Computed values

According to hybrid DFT (HSE06), Sr$_{2}$AuAs in Fm$\bar{3}$m, cubic has a calculated energy band gap of 0.80 eV.
At the DFT (r2SCAN) level, GaIrO$_{4}$ in Cmmm, orthorhombic shows a mean atomic volume of 10.4 Å^3/atom.